DFT (LDA) gives TaTi₃ in Fm3̄m, No. 225 (remark: doubtful: the cell and its end members may not have kept one structure) an energy of mixing from Ta and Ti in the Im-3m structure of 5.306 meV/atom.